Simulation summary

[Boltzmann equation in PET-MAD, on a structure that the potential relaxed and DFT didn't, with K's mass set to 132.9] Cs1 K1 Sn1 Te3 (No. 14), temperature: 300, mass of: K, mass: 132.9: average fractional linewidth Γ/ω at T = 300 K from the ML-potential phonon BTE with a fictitious mass for one atomic species = 9.07 %
[Boltzmann equation in PET-OMat, on a structure that the potential relaxed and DFT didn't, with Hf's mass set to 40] Al1 Hf1 Mn2 N5 Si1 (No. 4), temperature: 300, grain: 20, mass of: Hf, mass: 40.0: average fractional linewidth Γ/ω at T = 300 K from the ML-potential phonon BTE with a fictitious mass for one atomic species = 0.92 %, wave-like tunneling fraction of κ_L at 300 K from the Boltzmann transport equation with a machine learning potential and one element's atomic mass altered = 1.84 %, four-phonon scattering fraction for heat-carrying phonons at 300 K (BTE, MLIP, one element's mass changed) = 5.2 %, phonon MFP at 50% κ_L accumulation at 300 K from the MLIP-based BTE with the atomic mass of one element modified = 100.5 nm
[Boltzmann equation in PET-OMat, on a structure that the potential relaxed and DFT didn't, with Pt's mass set to 106.4] Cu1 O2 Pt1 (No. 53), temperature: 300, mass of: Pt, mass: 106.4: average fractional linewidth Γ/ω at T = 300 K from the ML-potential phonon BTE with a fictitious mass for one atomic species = 1.10 %, wave-like tunneling fraction of κ_L at 300 K from the Boltzmann transport equation with a machine learning potential and one element's atomic mass altered = 0.64 %, four-phonon scattering fraction for heat-carrying phonons at 300 K (BTE, MLIP, one element's mass changed) = 12.2 %, phonon MFP at 50% κ_L accumulation at 300 K from the MLIP-based BTE with the atomic mass of one element modified = 80.3 nm